When Hf3CoNi2 (P4/mmm) is calculated with r²SCAN + spin-orbit coupling, the m_L(Ni) with spins along the a direction is 0.010 μB. We ran r²SCAN + spin-orbit coupling on ScFeRu₄Ga₂ (P4/mmm, No. 123) and found that its Ru orbital magnetic moment (spin quantization axis along c) is -0.014 μB, its Fe orbital magnetic moment (spin quantization axis along b) is 0.056 μB and its Ru orbital magnetic moment (spin quantization axis along b) is -0.012 μB. We ran r²SCAN + spin-orbit coupling on CrCo₂Zn₂ (I4/mmm, No. 139) and found that its Cr orbital magnetic moment (spin quantization axis along c) is 0.003 μB and its m_L(Cr) with spins along the a direction is -0.003 μB. When CoNi2Ir (Pmm2) is calculated with r²SCAN + spin-orbit coupling, the Ir orbital magnetic moment (spin quantization axis along b) is 0.112 μB and the Ir orbital magnetic moment (spin quantization axis along c) is 0.137 μB. When Cr₂MnSi₆ (C222, No. 21) is calculated with r²SCAN + spin-orbit coupling, the orbital moment of Cr with magnetisation in the [1 −0.87 0] direction is -0.005 μB, the orbital moment of Mn with magnetisation in the [1 −0.87 0] direction is 0.001 μB and the Mn orbital magnetic moment (spin quantization axis along c) is 0.003 μB. When ScMnRuSi₂ (I4̄m2, No. 119) is calculated with r²SCAN + spin-orbit coupling, the Mn orbital magnetic moment (spin quantization axis along c) is 0.033 μB, the Ru orbital magnetic moment (spin quantization axis along c) is -0.009 μB and the m_L(Mn) with spins along the a direction is 0.030 μB. We ran r²SCAN + spin-orbit coupling on Y₂CoRu (Fm3̄m, No. 225) and found that its Y orbital moment for magnetization along [1 1 1̄] is -0.002 μB and its Y orbital moment for magnetization along [1 1̄ 0] is -0.004 μB. When CaMn₆Ge₆ (P6/mmm, No. 191) is calculated with r²SCAN + spin-orbit coupling, the Mn orbital magnetic moment (spin quantization axis along c) is 0.022 μB and the m_L(Mn) with spins along the a direction is 0.019 μB.